Compound, Symmetry, Case, Method, Remark, Result
Ga2O4Pb, "Cc, monoclinic", -, LDA, doubtful, me* 1.09 m₀
GePb2C2, R3m, -, r²SCAN+SOC, -, DOS near EF (about ±0.2 eV) 0.323 states/eV per atom
ordered Sc0.5Al0.5N, "P3m1, trigonal", -, PBE0, -, theoretical bandgap energy 5.1 eV
cesium silver indium chloride double perovskite, -, "+2% uniaxial strain along [111], other dimensions held", PBEsol, doubtful, static relative permittivity 11
Ge2O8SrV2, "P-3c1, trigonal", -, PBE+U, -, highest spin moment of any atom 1.880 μ_B
AlAs3In4P2, "I-4m2, tetragonal", -, AM05, doubtful: it includes the strain energy of another functional's geometry, ΔHf -0.2 eV per atom
NbRu3Si3Zr2, "Amm2, orthorhombic", -1% uniaxial strain along [010], PBE, -, DOS near EF (about ±0.2 eV) 0.596 states/eV per atom
Au3S2TaTe2, "Cmm2, orthorhombic", -0.8% biaxial strain in the (010) plane, MACE-MPA-0 (machine-learned potential), -, strain energy Es 0.428 meV per atom; average of the two in-plane principal stresses (tension taken as positive) -0.309 GPa
TaMoW2, P2/m, -, SevenNet-0 (machine-learned potential), -, "isotropic shear modulus μ (Hill approximation) 44.12 GPa; VRH Young's modulus 125.3 GPa; polycrystalline Poisson's ratio ν (Hill average) 0.420; speed of sound (longitudinal, polycrystalline) 4.460 km/s; vt (polycrystal) 1.655 km/s; elastic Debye temperature θD 219.2 K"
Ge3N4, I-43d, -1.5% biaxial strain in the (110) plane, PBE, -, V/N 11 Å^3/atom
C2SiTi, "P3m1, trigonal", on the lattice of HfSiC2, PBE, -, average nearest-neighbor distance 2.024 angstrom; Ti-site bond length averaged over the 4 nearest neighbours 2.092 angstrom
In2PAs, P-4m2, at 2 GPa, HSE06, -, theoretical lowest direct bandgap 0.647 eV
Ag2F14MgV2, "C2/m, monoclinic", -, r²SCAN, -, net magnetic moment μ 0.0 μ_B/atom
niobium phosphide, "P-6m2, hexagonal", on the lattice of WP, PBEsol, -, elastic Debye temperature θD 588.1 K
ferroelectric orthorhombic zirconium dioxide, -, "-3% biaxial strain in the (001) plane, other dimensions held", WC, doubtful, hole conductivity effective mass (directional harmonic mean) 1.466 m₀
CoHf2Ni2Si4, "Imm2, orthorhombic", at 12 GPa, PBE, -, V/N 14 Å^3/atom